Computed values

r²SCAN gives an extra F atom at the dangling bond of a Si atom bound to three C atoms in the vicinity of the SiO2/4H-SiC(11-20) interface (0.8 Å into the 4H-SiC from interface 2) (remark: one site in one model; shallow levels aren't counted; a lower structure may be missing) a stable charge state q for all Fermi levels in the 4H-SiC gap of 0.00 e.